optB88-vdW//r²SCAN+rVV10 run on non-crystalline HfO2 with 6.7 surface OH groups per square nanometer, inhibitor layer of pivalic acid (bound by tBuCOOH + OH* → C5H9O2* + H2O), in-plane cell area 1.19 nm² (remark: r2SCAN+rVV10 missed its lab check on layers' densities and losses; one patch of a glass that a learned potential made) finished: incremental reaction energy per molecule from 0 to 0.8 molecules per nm² = -0.71 eV, incremental reaction energy per molecule from 0.8 to 1.7 molecules per nm² = -0.90 eV, incremental reaction energy per molecule from 1.7 to 2.5 molecules per nm² = -0.91 eV, incremental reaction energy per molecule from 2.5 to 3.3 molecules per nm² = -0.82 eV, incremental reaction energy per molecule from 3.3 to 4.2 molecules per nm² = 0.46 eV
r²SCAN+rVV10 on rev-vdW-DF2 geometries run on clean Cu(100) single-crystal surface, ordered monolayer of the phosphonic acid C10H6F17O3P (R-PO(OH)2 → RPO3* + H2, R = 1H,1H,2H,2H-perfluorodecyl) (remark: not checked against measurements; a small difference, which magnifies errors) finished: ΔE per added molecule (2.25 → 2.63 molecules/nm², ΔE < 0 favorable) = -3.2 eV, ΔE per added molecule (2.63 → 3.16 molecules/nm², ΔE < 0 favorable) = -2.6 eV